Ru(0001), with a quarter layer of O in hcp hollows (2×2), Ru atom (bonded to H and 5 C, and to O and 3 Ru of the surface) of intact adsorbed (benzene)(1,3-cyclohexadiene)ruthenium, coverage 0.99 per nm² / RPBE ΔSCF on r2SCAN+rVV10 geometries (remark: its lab check passed, but had no case like this; partly dissociated, with a bond stretched by over 18%; at best metastable, as a reacted form is lower; less sure for a transition metal in a compound) / core-level Ru 3d5/2 binding energy (from the Fermi level, calibrated to one measured line): 279.69 eV / core-level Ru 3d5/2 binding-energy shift (relative to the substrate's own line): -0.31 eV